monoclinic HfO2 (space group P21/c), As on O's site, on the O site with 3 Hf neighbours at a mean 2.08 Å, net spin 1 μB at charge 0 and 0 μB at charge -1 by DFT-HSE06 (remark: one charge is never the lowest (negative U)) -> mass-weighted displacement ΔQ between the charge states (0/-1) 2.43 amu^½ Å, largest displacement of an atom between the charge states (0/-1) 0.14 Å
low-density amorphous InGaZnO4 (4.75 g/cm³) with one O atom replaced by Cl by DFT-HSE06 (remark: a learned potential made the glass; not checked against measurements; the sites that gave a value needn't be typical) -> standard deviation over sites of the reaction energy of filling the O vacancy (from ½Cl2, charge 0 when empty and +1 when filled, Fermi level at the conduction band minimum) 0.39 eV, standard deviation over sites of the reaction energy of filling the O vacancy (from ½Cl2, charge +2 when empty and +1 when filled, Fermi level at the conduction band minimum) 0.84 eV
α-cristobalite SiO2(101) surface with 4.9 single silanol groups per nm², O atom (in C8H12HfNO2; bonded to C and Hf; accepting an H bond from O; one of 2 alike) of the adsorbed product of the step O-Hf(C5H5)(NMe2)2* + HCOOH → O-Hf(C5H5)(NMe2)(O2CH)* + HNMe2 (earlier: HfCp(NMe2)3 binds at O-H and loses NMe2 as HNMe2), θ = 0.61 nm⁻² by HSE06 ΔSCF on r2SCAN+rVV10 geometries (remark: not checked against measurements; the product may have lower forms) -> core-level O 1s binding-energy shift (relative to O bonded to C in gaseous HCOOH) -0.86 eV
hydrogen-covered silicon (001)-2×1 surface containing rebonded SB steps, reaction GeH2(g) + H* → GeH3* (insertion in a surface bond) at a surface Si atom that is rebonded to a step, cell cross-section 4.73 nm² parallel to the surface by ωB97M-V//r2SCAN+rVV10 with a CCSD(T) cluster correction (remark: not checked against measurements) -> activation barrier (from the adsorbed state) 0.35 eV, transition-state energy (relative to the separated reactants) -0.52 eV, reverse barrier 1.58 eV
gaseous P(SH)3, name: tris(sulfanyl)phosphine by PBE0-D3(BJ)//ωB97X-D3(BJ) (remark: not checked against measurements) -> vertical ionization energy 8.59 eV, adiabatic ionization energy 8.26 eV, adiabatic electron affinity (the anion is in loosely held pieces) 1.23 eV, anion vertical detachment energy (the anion is in loosely held pieces) 2.10 eV
CrB-type AlZr (space group Cmcm) by DFT-r2SCAN (remark: not checked against measurements) -> squared Drude plasma energy (along a) 36.7 eV², squared Drude plasma energy (along b) 11.0 eV², squared Drude plasma energy (along c) 12.5 eV²
amorphous In-Zn-O with In:Zn = 1:1, O atom (bonded to 3 In and 1 Zn; 3.48 Å from the defect) at interstitial H (charge +1; as a hydroxyl; nearest metals Zn at 2.4 Å, Zn at 2.6 Å, In at 2.6 Å, In at 2.8 Å and In at 3.0 Å) by LAK on r2SCAN geometries (remark: such values missed their lab check; a learned potential made the glass) -> quadrupole coupling C_Q of ¹⁷O 2.21 MHz
bond scission of adsorbed CH2CCH that gives CHCCH* and H* on ruthenium (10-11) by RPBE//rev-vdW-DF2 (remark: not checked against measurements) -> reaction energy (each species adsorbed separately) -0.36 eV